Simulation summary

Within PET-OMAD-S (machine-learned potential), Sr4Pd3Au5Sn2Ge6 in No. 42 is found to have an average volume per atom of 21.2 Å³ per atom.
NaO2Cl in No. 15 was studied in r2SCAN+rVV10, where its average volume per atom equals 14.2 Å³ per atom.
Within r2SCAN, SnPbGe6Se6Te2 in No. 6 is found to have an average volume per atom of 26.1 Å³ per atom.
Within rev-vdW-DF2, Nb3Se2 in No. 69 is found to have an average volume per atom of 19.4 Å³ per atom.
Within r2SCAN, CoRh2Se3S in No. 166 is found to have an average volume per atom of 17.8 Å³ per atom.
SrSbO2Cl in No. 11 was studied in r2SCAN+rVV10, where its average volume per atom equals 20.9 Å³ per atom.
Within PBEsol, SrMgPd4Sn2 in No. 166 is found to have an average volume per atom of 19.6 Å³ per atom.
Nb2Fe3Al in No. 194 was studied in PET-OMat-S (machine-learned potential), where its average volume per atom equals 13.7 Å³ per atom.
Hf3Zr3GeSi2 in No. 189 was studied in PBEsol, where its average volume per atom equals 19.1 Å³ per atom.
Within r2SCAN, MgYPd4Pb2 in No. 12 is found to have an average volume per atom of 19.0 Å³ per atom.
SrAl2Te4 in No. 97 was studied in PET-OMAD-S (machine-learned potential), where its average volume per atom equals 31.9 Å³ per atom.
Within r2SCAN, RuPd3SiGe3 in No. 6 is found to have an average volume per atom of 15.4 Å³ per atom.